silicon, point defect Ta_i, charge +1, spin 1, about C3v symmetry, nucleus: Si with 4 Si at 2.35 to 2.44 Å and 1 Ta at 2.75 Å, 2.75 Å from the atom with the most spin, mean of 3 alike | hybrid DFT (HSE06) (remark: the ground state is unsure; sensitive to the k-mesh; the isotropic part lacks core polarization) | eigenvalue of A(²⁹Si) closest to zero: 2.50 MHz | ²⁹Si principal hyperfine coupling constant (intermediate in magnitude): 3.15 MHz | ²⁹Si principal hyperfine coupling constant of largest magnitude: -19.4 MHz
3C-silicon carbide, point defect C_i, 3C polytype, charge 0, spin 1, about D2d symmetry, nucleus: Si with 4 C at 1.88 to 1.90 Å, 3.46 Å from the atom with the most spin, mean of 8 alike | hybrid DFT (HSE06) (remark: the isotropic part lacks core polarization) | eigenvalue of A(²⁹Si) closest to zero: -1.02 MHz | ²⁹Si principal hyperfine coupling constant (intermediate in magnitude): -1.11 MHz | ²⁹Si principal hyperfine coupling constant of largest magnitude: -2.01 MHz
alpha-quartz silica, point defect Ir_i, charge +1, spin 1, about C2 symmetry, nucleus: Si with 4 O at 1.59 to 1.67 Å, 2.87 Å from the atom with the most spin, mean of 2 alike | hybrid DFT (HSE06) (remark: the isotropic part lacks core polarization) | eigenvalue of A(²⁹Si) closest to zero: 0.54 MHz | ²⁹Si principal hyperfine coupling constant (intermediate in magnitude): 1.91 MHz | ²⁹Si principal hyperfine coupling constant of largest magnitude: 2.02 MHz
β-Si3N4 in P63/m, C on N's site next to a vacancy of N, charge +1, spin 1/2, on the N site with 3 Si at a mean 1.74 Å and the N site with 3 Si at a mean 1.74 Å, about C1 symmetry, nucleus: Si with 3 N at 1.73 to 1.75 Å and 1 C at 1.85 Å, 1.85 Å from the atom with the most spin | hybrid DFT (HSE06) (remark: this charge is never the stable one; the isotropic part lacks core polarization) | eigenvalue of A(²⁹Si) closest to zero: 33.7 MHz | ²⁹Si principal hyperfine coupling constant (intermediate in magnitude): 35.8 MHz | ²⁹Si principal hyperfine coupling constant of largest magnitude: 37.4 MHz
disilicon dinitride oxide in Cmc2_1, point defect Zn_Si, charge -1, spin 1/2, about C1 symmetry, nucleus: Si with 1 O at 1.62 Å and 3 N at 1.71 to 1.73 Å, 1.73 Å from the atom with the most spin, the higher in isotropic coupling's size of 2 such | hybrid DFT (HSE06) (remark: the isotropic part lacks core polarization) | eigenvalue of A(²⁹Si) closest to zero: 28.9 MHz | ²⁹Si principal hyperfine coupling constant (intermediate in magnitude): 29.9 MHz | ²⁹Si principal hyperfine coupling constant of largest magnitude: 30.5 MHz